At the r2SCAN+rVV10 level, AlCr₃VTe₈ (space group #160) shows an average net Bader charge per Al atom of 1.95 e, an average net Bader charge per Cr atom of 0.99 e, an average net Bader charge per V atom of 1.15 e and an average net Bader charge per Te atom of -0.76 e.
According to r²SCAN, Ni6RhPt (space group P4/mmm) has an average net Bader charge per Ni atom of 0.17 e, an average net Bader charge per Rh atom of -0.33 e and an average net Bader charge per Pt atom of -0.70 e.
At the r2SCAN+rVV10 level, C₃₂H₂₆CuN₈O₁₀ (space group #2) shows an average net Bader charge per Cu atom of 1.20 e, an average net Bader charge per C atom of 0.50 e, an average net Bader charge per O atom of -1.23 e, an average net Bader charge per N atom of -1.33 e and an average net Bader charge per H atom of 0.22 e.
At the r²SCAN level, Sc2IrZn (space group Fm-3m) shows an average net Bader charge per Sc atom of 1.57 e, an average net Bader charge per Ir atom of -2.42 e and an average net Bader charge per Zn atom of -0.71 e.